According to r²SCAN on HSE06 geometries, the Ga–W complex (Ga_Hf–W_Hf) in ZrHfO₄ (space group Pc, #7) (polar orthorhombic phase, Hf and Zr in alternate (001) planes, charge 0, spin 1/2, about C1 symmetry, nucleus: Zr with 7 O at 2.02 to 2.32 Å, 3.46 Å from the atom with the most spin) (remark: hardly checked against measurements for such a metal; the isotropic part lacks core polarization; in a test radical the isotropic part was over 25% off the all-electron value) has an axial ⁹¹Zr hyperfine coupling b (A∥ = a + 2b) of 0.44 MHz. According to PBEsol on HSE06 geometries, the Al–Y complex (Al_Si–Y_Zr) in zircon-type ZrSiO₄ (charge -1, spin 1/2, about Cs symmetry, nucleus: Zr with 8 O at 2.11 to 2.28 Å, 2.28 Å from the atom with the most spin) (remark: the isotropic part lacks core polarization) has an axial ⁹¹Zr hyperfine coupling b (A∥ = a + 2b) of 0.37 MHz.